DFT results

When F-terminated rutile GeO2(110) (terminal fluorine 5.6 nm⁻², bridging fluorine 5.6 nm⁻²) with HF then adsorbed at a coverage of 1.9 nm⁻² (surface unit cell of 1.07 nm²) is calculated with r2SCAN+rVV10 (remark: sensitive to the slab's thickness), the mean net atomic charge (Bader) of added F with 1 H neighbors is -0.75 e and the mean bonded F-H interatomic distance, added F attached to 1 H is 0.936 Å.
We ran r2SCAN+rVV10 on Cl/CoSi2(111) (Si-Co-Si trilayer termination) at 8.2 Cl nm⁻², from the clean surface (surface unit cell of 1.10 nm²) and found that its mean net atomic charge (Bader) of added Cl with 1 Si neighbors is -0.74 e and its mean bonded Cl-Si interatomic distance, added Cl attached to 1 Si is 2.046 Å.
When H adsorbed on clean Ru(10-10), coverage 6.5 nm⁻² (surface unit cell of 0.92 nm²) is calculated with r2SCAN+rVV10 (remark: its electronic state is in doubt; r2SCAN+rVV10's magnetism here may be an artefact), the mean net atomic charge (Bader) of added H with 2 Ru neighbors is -0.26 e and the mean bonded H-Ru interatomic distance, added H attached to 2 Ru is 1.802 Å.
When F adsorbed on clean Cu(100), coverage 15.8 nm⁻² (surface unit cell of 1.01 nm²) is calculated with r2SCAN+rVV10 (remark: a rebuilt layer, which a real surface needn't reach), the average Bader effective charge of introduced F bonded to 3 Cu, at least one at a height exceeding 0.6 Å above that F is -0.72 e and the avg. F-Cu bond length (added F bonded to 3 Cu, ≥1 of them over 0.6 Å above it) is 2.040 Å.
When O adsorbed on clean Ag(111), coverage 27.8 nm⁻² (surface unit cell of 0.86 nm²) is calculated with r2SCAN+rVV10 (remark: a rebuilt layer, which a real surface needn't reach; the slab may be too thin), the average Bader effective charge of introduced O bonded to 4 Ag, at least one at a height exceeding 0.6 Å above that O is -0.99 e and the avg. O-Ag bond length (added O bonded to 4 Ag, ≥1 of them over 0.6 Å above it) is 2.145 Å.
When Cl adsorbed on clean Pd(100), coverage 19.8 nm⁻² (surface unit cell of 1.21 nm²) is calculated with r2SCAN+rVV10 (remark: a rebuilt layer, which a real surface needn't reach; its electronic state is in doubt; r2SCAN+rVV10's magnetism here may be an artefact), the mean net atomic charge (Bader) of added Cl with 2 Pd neighbors is -0.35 e and the mean bonded Cl-Pd interatomic distance, added Cl attached to 2 Pd is 2.331 Å.
We ran r2SCAN+rVV10 on diamond(111), with one H on each top C atom, after replacing 13.7 H per nm² by F (0.88 nm² cell) and found that its mean net atomic charge (Bader) of added F with 1 C neighbors is -0.64 e and its mean bonded F-C interatomic distance, added F attached to 1 C is 1.376 Å.
When (0001)-oriented GaN with NH2 (θ = 0.75) and NH3 (θ = 0.25) preadsorbed on separate top Ga atoms, plus HF adsorbed at an areal density of 3.8 × 10¹⁴ cm⁻² (surface unit cell of 1.05 nm²) is calculated with r2SCAN+rVV10 (remark: the polar slab has an unscreened field), the mean net atomic charge (Bader) of added F with 1 Ga neighbors is -0.79 e and the mean bonded F-Ga interatomic distance, added F attached to 1 Ga is 1.821 Å.
When the Si(111) surface, reconstructed (2×2) with adatoms and rest atoms and initially bare, after adsorbing 2.0 HCl per square nanometre (surface unit cell of 1.53 nm²) is calculated with r2SCAN+rVV10 (remark: a rebuilt layer, which a real surface needn't reach), the mean net atomic charge (Bader) of added H with 1 Si neighbors is -0.66 e and the mean bonded H-Si interatomic distance, added H attached to 1 Si is 1.495 Å.
We ran r2SCAN+rVV10 on 4H-SiC(0001) (top Si atoms each bonded to one H) after replacing 3.1 H/nm² with Br (surface unit cell of 0.98 nm²) (remark: on the hexagonally stacked one of this polytype's two terraces) and found that its mean net atomic charge (Bader) of added Br with 1 Si neighbors is -0.70 e and its mean bonded Br-Si interatomic distance, added Br attached to 1 Si is 2.241 Å.
When a rearranged form of fluorinated hexagonal La2O3(0001), with F, after adsorbing 3.3 HF per nm² (1.20 nm² cell) is calculated with r2SCAN+rVV10 (remark: a rebuilt layer, which a real surface needn't reach), the average Bader effective charge of introduced F bonded to 3 La, at least one at a height exceeding 0.6 Å above that F is -0.80 e and the avg. F-La bond length (added F bonded to 3 La, ≥1 of them over 0.6 Å above it) is 2.431 Å.
When the TiO2-terminated (001) surface of tetragonal SrTiO3, bare before adsorbing 5.0 HCl per nm² (surface unit cell of 1.21 nm²) is calculated with r2SCAN+rVV10 (remark: a rebuilt layer, which a real surface needn't reach), the mean net atomic charge (Bader) of added H with 1 O neighbors is 0.62 e and the mean bonded H-O interatomic distance, added H attached to 1 O is 0.976 Å.